clean Si-Co-Si trilayer-terminated CoSi$_{2}$(111), surface Co atom (bonded to 7 Si, and to Ge of the adsorbate; 0.5 Å below the adsorbate-free surface's top heavy atom) beside reacted GeH4 (split into GeH2 (on Co and Si) and 2 × H (on Si)), adsorbed at a surface density of 0.91 × 10¹⁴ per cm² by RPBE ΔSCF on r²SCAN+rVV10 geometries (remark: its lab check passed, but had no case like this; its calibration, in a metal, may not carry over; other products may be lower) -> BE(Co 2p3/2) relative to the Fermi edge with single-line experimental calibration 778.69 eV
bare Co(0001), surface Co atom (bonded to 9 Co, and to Cl and Mo of the adsorbate; 0.1 Å above the adsorbate-free surface's top heavy atom) beside the adsorbed product of the step MoCl4* → MoCl3* + Cl* (earlier: MoCl5 dissociates at its bond to Cl), coverage 1.19 per nm² by RPBE ΔSCF on r²SCAN+rVV10 geometries (remark: its lab check passed, but had no case like this; its calibration, in a metal, may not carry over; the product may have lower forms; about the mean of a spin-split line) -> BE(Co 2p3/2) relative to the Fermi edge with single-line experimental calibration 778.10 eV